Calculated properties

KMn(CN)3 (P21/c) / r2SCAN / hole effective mass at 15° from [10−1]: 1.8 m_0 / b-axis hole effective mass: 2.0 m_0 / hole effective mass at 21° from [101]: 2.5 m_0
Rb5O2Cl (I4/mcm) / r²SCAN+rVV10 / hole eff. mass (ab plane): 4.0 m_0